DFT results

An ordered monolayer of the thiol C8H18S (R-SH → RS* + ½ H2, R = octyl) on bare Re(0001) (5.08 molecules per nm², 1 per cell) was studied in rev-vdW-DF2 (remark: this kind of calculation missed its lab check; such changes were mostly too negative), where its work function change upon coating equals -1.74 eV. Within BEEF-vdW on rev-vdW-DF2 geometries, an ordered monolayer of the phosphonic acid C10H6F17O3P (R-PO(OH)2 → RPO3H* + H*, R = 1H,1H,2H,2H-perfluorodecyl, H* on a surface anion) on bare α-Al2O3(1-102) (3.08 molecules per nm², 3 per cell) (remark: this kind of calculation missed its lab check; such changes were mostly too negative; protons moved, so the layer isn't quite the equation's product) is found to have a WF shift vs. uncoated substrate (flat-band vacuum-level step) of 0.80 eV. Within r2SCAN+rVV10 on rev-vdW-DF2 geometries, an ordered monolayer of the amine C4H11N (R-NH2 → RNH2*, R = butyl) on bare monoclinic ZrO2(001) substrate (2.48 molecules per nm², 2 per cell) (remark: this kind of calculation missed its lab check; such changes were mostly too negative; the surface may rebuild to a lower form; includes a rearrangement of the surface) is found to have a WF shift vs. uncoated substrate (flat-band vacuum-level step) of -1.51 eV. An ordered monolayer of the alkyne C14H26 (R-C≡CH → RCC* + ½ H2, R = dodecyl) on clean tantalum (110) surface (4.35 molecules per nm², 1 per cell) was studied in rev-vdW-DF2 (remark: this kind of calculation missed its lab check; such changes were mostly too negative), where its work function change upon coating equals -0.94 eV. An ordered monolayer of the phosphonic acid C12H11O3P (R-PO(OH)2 → RPO3H* + ½ H2, R = biphenyl-4-yl) on clean ruthenium (0001) surface (3.97 molecules per nm², 2 per cell) was studied in r2SCAN+rVV10 on rev-vdW-DF2 geometries (remark: this kind of calculation missed its lab check; such changes were mostly too negative), where its work function change upon coating equals -2.44 eV. Within r2SCAN+rVV10 on rev-vdW-DF2 geometries, an ordered monolayer of the amine C6H7N (R-NH2 → RNH2*, R = phenyl) on clean copper (100) surface (5.26 molecules per nm², 2 per cell) (remark: this kind of calculation missed its lab check; such changes were mostly too negative; not every molecule is bonded to the surface) is found to have a work function change upon coating of -1.62 eV. Within BEEF-vdW on rev-vdW-DF2 geometries, an ordered monolayer of the thiol C6H5F9S (R-SH → RS* + H*, R = 1H,1H,2H,2H-perfluorohexyl, H* on a surface anion) on bare monoclinic HfO2(001) (1.9 molecules per nm², 1 per cell) (remark: this kind of calculation missed its lab check; such changes were mostly too negative; the surface may rebuild to a lower form; includes a rearrangement of the surface) is found to have a WF shift vs. uncoated substrate (flat-band vacuum-level step) of -0.09 eV. Within optB88-vdW on rev-vdW-DF2 geometries, an ordered monolayer of the phosphonic acid C12H27O3P (R-PO(OH)2 → RPO3* + H2, R = dodecyl) on clean iridium (111) surface (5.24 molecules per nm², 1 per cell) (remark: this kind of calculation missed its lab check; such changes were mostly too negative; noisy by about 0.05 eV) is found to have a work function change upon coating of -1.99 eV. An ordered monolayer of the thiol C8H18S (R-SH → RS* + ½ H2, R = octyl) on bare WC(0001), ending in W (5.47 molecules per nm², 2 per cell) was studied in r2SCAN+rVV10 on rev-vdW-DF2 geometries (remark: this kind of calculation missed its lab check; such changes were mostly too negative), where its work function change upon coating equals -2.62 eV. An ordered monolayer of the carboxylic acid C13H10O2 (R-COOH → RCOO* + ½ H2, R = biphenyl-4-yl) on bare NiAl(110) surface (4.33 molecules per nm², 2 per cell) was studied in rev-vdW-DF2 (remark: this kind of calculation missed its lab check; such changes were mostly too negative), where its work function change upon coating equals -2.05 eV. Within r2SCAN+rVV10 on rev-vdW-DF2 geometries, an ordered monolayer of the carboxylic acid C12H24O2 (R-COOH → RCOO* + ½ H2, R = undecyl) on clean tungsten (110) surface (4.72 molecules per nm², 1 per cell) (remark: this kind of calculation missed its lab check; such changes were mostly too negative; a carboxylate has bent over, and binds through its carbon too) is found to have a work function change upon coating of -1.21 eV. An ordered monolayer of the phosphonic acid C12H11O3P (R-PO(OH)2 → RPO3H* + ½ H2, R = biphenyl-4-yl) on clean nickel (111) surface (4.81 molecules per nm², 2 per cell) was studied in optB88-vdW on rev-vdW-DF2 geometries (remark: this kind of calculation missed its lab check; such changes were mostly too negative; noisy by about 0.05 eV), where its work function change upon coating equals -1.56 eV. An ordered monolayer of the silanetriol C12H25F3O3Si (O-H* + R-Si(OH)3 → O-Si(OH)2R* + H2O, R = 12,12,12-trifluorododecyl) on 4H-SiC(0001) slab whose top Si atoms each carry one OH (4.88 molecules per nm², 2 per cell) was studied in rev-vdW-DF2 (remark: this kind of calculation missed its lab check; on the hexagonally stacked one of this polytype's two terraces; such changes were mostly too negative; the silanes aren't cross-linked; the uncoated slab has two close forms, which differ in work function), where its WF shift vs. uncoated substrate (flat-band vacuum-level step) equals 2.65 eV. Within optB88-vdW on rev-vdW-DF2 geometries, an ordered monolayer of the alcohol C8H18O (R-OH → RO* + H*, R = octyl, H* on a surface anion) on unpassivated (110) face of rutile-structured TiO2 (2.61 molecules per nm², 1 per cell) (remark: this kind of calculation missed its lab check; sensitive to the slab's thickness; such changes were mostly too negative) is found to have a WF shift vs. uncoated substrate (flat-band vacuum-level step) of -1.34 eV. An ordered monolayer of the phosphonic acid C10H6F17O3P (R-PO(OH)2 → RPO3H* + ½ H2, R = 1H,1H,2H,2H-perfluorodecyl) on clean aluminum (111) surface (2.9 molecules per nm², 1 per cell) was studied in r2SCAN+rVV10 on rev-vdW-DF2 geometries (remark: this kind of calculation missed its lab check; such changes were mostly too negative; a thicker slab binds a little more weakly), where its work function change upon coating equals -0.16 eV. Within rev-vdW-DF2, an ordered monolayer of the thiol C2H6S (R-SH → RS* + ½ H2, R = ethyl) on clean platinum (111) surface (5 molecules per nm², 1 per cell) (remark: this kind of calculation missed its lab check; such changes were mostly too negative) is found to have a work function change upon coating of -2.37 eV. Within r2SCAN+rVV10 on rev-vdW-DF2 geometries, an ordered monolayer of the phosphonic acid C6H7O3P (R-PO(OH)2 → RPO3H* + H*, R = phenyl, H* on a surface anion) on bare MgO(100) surface (3.25 molecules per nm², 2 per cell) (remark: this kind of calculation missed its lab check; such changes were mostly too negative) is found to have a WF shift vs. uncoated substrate (flat-band vacuum-level step) of 0.42 eV. An ordered monolayer of the carboxylic acid C12H25NO2 (R-COOH → RCOO* + ½ H2, R = 11-aminoundecyl) on bare Au(111) (3.92 molecules per nm², 2 per cell) was studied in BEEF-vdW on rev-vdW-DF2 geometries (remark: this kind of calculation missed its lab check; such changes were mostly too negative; without the herringbone reconstruction), where its work function change upon coating equals -0.18 eV. Within rev-vdW-DF2, an ordered monolayer of the thiol C18H38S (R-SH → RS* + ½ H2, R = octadecyl) on clean titanium (0001) surface (4.49 molecules per nm², 1 per cell) (remark: this kind of calculation missed its lab check; r2SCAN+rVV10's magnetism here may be an artefact; such changes were mostly too negative; without spin, though the layer may be magnetic) is found to have a work function change upon coating of -1.93 eV. Within r2SCAN+rVV10 on rev-vdW-DF2 geometries, an ordered monolayer of the phosphonic acid C2H7O3P (R-PO(OH)2 → RPO3H* + ½ H2, R = ethyl) on bare Ag(111) (3.47 molecules per nm², 1 per cell) (remark: this kind of calculation missed its lab check; such changes were mostly too negative) is found to have a work function change upon coating of -0.49 eV. Within BEEF-vdW on rev-vdW-DF2 geometries, an ordered monolayer of the sulfonic acid C18H38O3S (R-SO3H → RSO3* + H*, R = octadecyl, H* on a surface anion) on bare rutile SnO2(110) (2.33 molecules per nm², 1 per cell) (remark: this kind of calculation missed its lab check; sensitive to the slab's thickness; such changes were mostly too negative) is found to have a WF shift vs. uncoated substrate (flat-band vacuum-level step) of -1.14 eV. An ordered monolayer of the amine C6H7N (R-NH2 → RNH2*, R = phenyl) on bare tetragonal SrTiO3(001), TiO2-ended (3.3 molecules per nm², 1 per cell) was studied in r2SCAN+rVV10 on rev-vdW-DF2 geometries (remark: this kind of calculation missed its lab check; such changes were mostly too negative), where its WF shift vs. uncoated substrate (flat-band vacuum-level step) equals -1.46 eV. An ordered monolayer of the phosphonic acid C4H11O3P (R-PO(OH)2 → RPO3H* + ½ H2, R = butyl) on bare Pd(111) (5.09 molecules per nm², 1 per cell) was studied in optB88-vdW on rev-vdW-DF2 geometries (remark: this kind of calculation missed its lab check; r2SCAN+rVV10's magnetism here may be an artefact; such changes were mostly too negative; noisy by about 0.05 eV), where its work function change upon coating equals -1.67 eV. An ordered monolayer of the carboxylic acid C7H5F9O2 (R-COOH → RCOO* + H*, R = 1H,1H,2H,2H-perfluorohexyl, H* on a surface anion) on bare GaN(10-10) surface (3.04 molecules per nm², 1 per cell) was studied in r2SCAN+rVV10 on rev-vdW-DF2 geometries (remark: this kind of calculation missed its lab check; such changes were mostly too negative), where its WF shift vs. uncoated substrate (flat-band vacuum-level step) equals 0.08 eV.